r2SCAN meta-GGA gives B₄Al₃NP₆ in R3m (remark: without LO-TO splitting) a highest zone-center phonon frequency of 889 cm⁻¹.